{"formula": "Ba6Au5Sn", "sg": "Immm, orthorhombic", "xc": "r2SCAN", "density of states at the Fermi level with spin-orbit coupling [per eV per atom]": 0.69}